Simulation summary

- yttrium gallium oxide (Y4Ga2O9) (space group P2_1/c), (001) surface: r²SCAN surface energy 1.32 J m-2
- intermetallic Li2PdAl (space group F-43m): r²SCAN compression modulus 73 GPa
- calcium ruthenium hydride (Ca2RuH6) (space group Fm-3m): r²SCAN largest principal value of the r2SCAN BTE lattice thermal conductivity tensor at room temperature 17.33 W m⁻¹ K⁻¹
- intermetallic YZnSn (space group P6_3/mmc): r2SCAN+rVV10 transport spin polarization (negative if minority spins dominate) 0.00 %, rms Fermi velocity 5.38 10⁵ m/s, lowest Drude plasma frequency in any crystal direction 1.74 eV, ρλ product 53.1 10⁻¹⁶ Ω m², ρλ along the best axis 44.6 10⁻¹⁶ Ω m², resistivity times electron mean free path along the axis where the product is largest 85.7 10⁻¹⁶ Ω m²
- SrHf(BO3)2 (space group R-3): PBE0 optical permittivity ε_opt 2.99, min. optical phonon freq. (Γ point) 111 cm⁻¹, wavenumber of the highest vibrational mode at the Brillouin zone center with TO–LO splitting 1421 cm⁻¹
- BiAlTeO6 (space group P-31c): DD-RSH-CAM with spin-orbit coupling calculated energy gap 4.25 eV
- intermetallic Fe3Pt4Ga (space group P4/mmm): r²SCAN magnetic moment per atom 1.36 Bohr magnetons per atom
- intermetallic Hf2Sn (space group P6_3/mmc): r²SCAN formation enthalpy -0.32 eV atom⁻¹